{"compound": "TaSnTe4", "system": "sheet, +3% biaxial strain in its plane", "method": "r2SCAN", "lowest q = 0 optical phonon frequency ν_opt (minus sign if imaginary) [cm^-1]": -78.16}
{"compound": "HfSi2V", "space_group": "#47", "method": "LDA", "lowest q = 0 optical phonon frequency ν_opt (minus sign if imaginary) [cm^-1]": -72.28}
{"compound": "B20 cobalt monosilicide", "space_group": "#198", "system": "(001)-plane biaxial strain: +1%, cell clamped out of plane", "method": "PBE", "lowest q = 0 optical phonon frequency ν_opt (minus sign if imaginary) [cm^-1]": 175.2}
{"compound": "NbAs", "space_group": "I41md", "method": "PBE", "lowest q = 0 optical phonon frequency ν_opt (minus sign if imaginary) [cm^-1]": 143.2}